With optB88-vdW//r²SCAN+rVV10, we obtain for the reaction O-H* + ZrCl4 → O-ZrCl3* + HCl at a full inhibitor layer of aniline (bound by aniline + OH* → C6H6N* + H2O; 4.2 per nm²) on OH-terminated amorphous HfO₂ (6.7 OH nm⁻²) (1.19 nm² of surface per supercell) (remark: not checked against measurements; one patch of a glass that a learned potential made) a transition-state energy (relative to the separated reactants) of 0.57 eV, an activation barrier (from the adsorbed state) of 1.26 eV, a shift of the transition-state energy by the inhibitor (inhibited less uninhibited surface, each at its best site) of 2.05 eV, a reaction energy (from the separated reactants to the adsorbed products) of -0.66 eV and a reaction energy (from the separated reactants to the separated products) of -0.36 eV. With r²SCAN+rVV10, we obtain for the reaction Hf(NMe2)4 → C8H23HfN4* + H* (by C-H scission; Hf(NMe2)4 = tetrakis(dimethylamido)hafnium) at a full inhibitor layer of octylphosphonic acid (bound by OctPO3H2 → PC8H18O3* + ½ H2; 5.4 per nm²) on bare W(110) (1.48 nm² cell) (remark: not checked against measurements; a surface atom is drawn up, over an unknown barrier; from a constrained structure, not a true saddle; its electronic state is in doubt) a transition-state energy (relative to the separated reactants) of 12.52 eV, an activation barrier (from the adsorbed state) of 13.12 eV and a shift of the transition-state energy by the inhibitor (inhibited less uninhibited surface, each at its best site) of 16.13 eV. With r²SCAN+rVV10, we obtain for the reaction Mo(CO)6 → Mo(CO)5* + CO* at a full inhibitor layer of butanal (bound by butanal → C4H7O* + ½ H2; 5.6 per nm²), less one molecule per cell, on clean TiN (100) facet (1.78 nm² of surface per supercell) (remark: not checked against measurements; other bonds change too; the inhibitors move aside, over an unknown barrier) a transition-state energy (relative to the separated reactants) of 1.23 eV, an activation barrier (from the adsorbed state) of 1.80 eV, a shift of the transition-state energy by the inhibitor (inhibited less uninhibited surface, each at its best site) of 2.31 eV and a reaction energy (from the separated reactants to the adsorbed products) of 0.49 eV. Calculations on the reaction Ru(tmm)(CO)3 → Ru(tmm)(CO)2* + CO* (Ru(tmm)(CO)3 = tricarbonyl(trimethylenemethane)ruthenium) at a full inhibitor layer of (dimethylamino)dimethyl(octyl)silane (bound by SiMe2(nOct)(NMe2) → SiC12H28N* + ½ H2; 1.3 per nm²) on clean (111) surface of copper (1.48 nm² of surface per supercell) with rev-vdW-DF2//r²SCAN+rVV10 (remark: not checked against measurements; the inhibitors move aside, over an unknown barrier; the top may be a constrained point on the way into the layer) yield a transition-state energy (relative to the separated reactants) of 0.60 eV and a shift of the transition-state energy by the inhibitor (inhibited less uninhibited surface, each at its best site) of 0.65 eV.